First-principles data

Li2BaO2 (space group P-3m1) by MACE-MPA-0 (machine-learned potential) → V/N 14 Å^3/atom